## TiGeO₄ in P4̄2₁m, on the lattice of SnGeO4
AM05 results
harmonic average of the effective mass of holes over crystal directions: 1.764 mₑ

## HgZn2S2Se in P3m1
PBEsol results
harmonic average of the effective mass of holes over crystal directions: 0.185 mₑ
G_Hill: 24.42 GPa
Young's modulus (Voigt–Reuss–Hill average): 65.30 GPa
elastic stiffness coefficient c11: 102.1 GPa
elastic stiffness coefficient c12: 47.71 GPa

## scandium lutetium aluminum oxide Sc₂LuAlO₆ in P6̄m2
vdW-DF-cx results
harmonic average of the effective mass of holes over crystal directions: 1.148 mₑ

## ordered AgCd₀.₅Hg₀.₅AsS₃ in P1
r²SCAN+D3(BJ) results
harmonic average of the effective mass of holes over crystal directions: 1.074 mₑ

## lead zinc sulfide PbZnS₂ in P3m1
PBE results
harmonic average of the effective mass of holes over crystal directions: 0.623 mₑ

## TiGeSi2O8 in P3m1, at 20 GPa
LDA results
harmonic average of the effective mass of holes over crystal directions: 1.642 mₑ

## lead aluminum hafnium oxide PbAl₂HfO₆ in R32
PBE results
harmonic average of the effective mass of holes over crystal directions: 1.367 mₑ

## InAl₂BN₄ in Pm
PBE results
harmonic average of the effective mass of holes over crystal directions: 0.665 mₑ

## barium strontium indium oxide BaSrIn₂O₅ in Cc
PBEsol+D3 results
remark: doubtful
harmonic average of the effective mass of holes over crystal directions: 0.793 mₑ

## AlBN₂ in P3m1, at 5 GPa
PBE results
harmonic average of the effective mass of holes over crystal directions: 0.913 mₑ

## ordered KCl₀.₇₅Br₀.₂₅ in R3̄m
PBEsol results
harmonic average of the effective mass of holes over crystal directions: 2.104 mₑ
G_Hill: 9.49 GPa
Young's modulus (Voigt–Reuss–Hill average): 24.12 GPa
elastic stiffness coefficient c11: 29.53 GPa
elastic stiffness coefficient c12: 9.71 GPa

## yttrium scandium aluminum nitride YScAlN₃ in Imm2
r2SCAN results
harmonic average of the effective mass of holes over crystal directions: 0.398 mₑ

## calcium hafnium tin oxide Ca₂HfSnO₆ in Amm2
LAK results
remark: doubtful
harmonic average of the effective mass of holes over crystal directions: 1.652 mₑ

## TiSi3O8 in P3m1, +3% biaxial strain in the (10-10) plane
optB88-vdW results
harmonic average of the effective mass of holes over crystal directions: 1.420 mₑ

## InSbSeTe₂, ultrathin sheet, +1.5% biaxial strain in its plane
PBE results
harmonic average of the effective mass of holes over crystal directions: 1.109 mₑ
energy difference ΔE with respect to the unstrained lattice: 3.061 meV atom⁻¹
average in-plane stress (tensile positive): 1.055 N/m

## Sc₄Ga₃BN₈ in Pm
PBEsol results
harmonic average of the effective mass of holes over crystal directions: 2.553 mₑ